Computed values

At the r2SCAN level, a (011) slab of LaLiNdO6Sb (P-1, no. 2) shows an E_surf of 1.0 J/m².
At the r²SCAN+rVV10 level, the (100) surface of Rb2SiP2 (Ibam) shows an E_surf of 0.3 J/m².
According to r2SCAN, a (011) slab of ordered PbZr0.75Ti0.25O3 (P1, no. 1) has an E_surf of 1.0 J/m².
According to r²SCAN+rVV10, a (101) slab of LiO6ReSr2 (I4/m, no. 87) has an E_surf of 0.9 J/m².
According to r2SCAN, a (11-1) slab of BeHo6S5 (C2/m, no. 12) has an E_surf of 1.1 J/m².
According to r2SCAN, the (017) surface of CuSi (Immm) (remark: perhaps lowered by a distortion) has an E_surf of 1.0 J/m².
According to r2SCAN, a (101) slab of Mo2O7Zn (P2_1, no. 4) has an E_surf of 0.3 J/m².
According to r2SCAN, a (110) slab of ordered Hf0.5Zr0.5TiAs (I4mm, no. 107) has an E_surf of 1.8 J/m².